DFT results

β-Si3N4(0001) with 6.0 × 10¹⁴ NH2/cm² and 6.0 × 10¹⁴ NH/cm², etch step (*N)2SiF2 + H2O(g) + H2O(g) → (*N)SiF2(OH) + *NH + H2O(g) (H2O breaking the Si-N back bond, with a second H2O as the proton's relay; once the site has reacted with 1 HF; the site also has a dative bond to *NH2), 1.50 nm² surface cell by r2SCAN+rVV10 → slab HOMO energy vs. vacuum before the reaction step -4.58 eV, energy of the lowest unoccupied state of the initial slab, referenced to vacuum -0.71 eV
complex of hydrogen with silicon-site boron close to where SiO2 meets (001)-oriented Si, located in Si, interface 1 at a distance of 7.8 Å by HSE06 (remark: one site in one model; not checked against measurements) → Eb (positive if bound) vs. H_i at a depth of 7.1 Å in Si, at EF = Ev(Si) 0.91 eV, energy gained on trapping H from an interstitial site 7.1 Å deep in the Si with EF at Si midgap 0.91 eV, hydrogen binding energy relative to its interstitial position 7.1 Å into the silicon (Fermi energy at the conduction-band minimum of Si, positive if favourable) 0.25 eV